Simulation summary

Crystal; Space group; Case; Method; ΔHf [eV/atom]
α-SnO; -; 2D form, 1-layer; PBE+D3(BJ); -1.24
Cu5Ag3; I4/mmm; -; PET-MAD-S 1.6 (machine-learned potential); 0.12